First-principles data

* La<sub>4</sub>O<sub>12</sub>Ti<sub>3</sub> (R-3), Se interstitial defect: r²SCAN, against HSE06's band edges defect's donor level, below the conduction-band bottom 1.81 eV, defect's acceptor level, above the valence-band top 3.49 eV, defect's deepest level, from the nearer band edge 2.16 eV
* low-pressure magnesium boronitride, Cu interstitial defect: a hydrogen-like model (on r²SCAN's band mass) (remark: a hydrogen-like estimate) defect's donor level, below the conduction-band bottom 0.07 eV
* CdI2-type SiS2 (P-3m1), interstitial O: r²SCAN+rVV10, against HSE06's band edges defect's donor level, below the conduction-band bottom 2.02 eV, defect's deepest level, from the nearer band edge 0.20 eV
* Ba<sub>3</sub>P<sub>4</sub>Sn<sub>2</sub> (P2<sub>1</sub>/c), H interstitial defect: r²SCAN, against HSE06's band edges defect's donor level, below the conduction-band bottom 0.24 eV, defect's deepest level, from the nearer band edge 0.24 eV, defect's acceptor level, above the valence-band top 1.13 eV, formation energy of interstitial H⁺ at the valence-band top 0.02 eV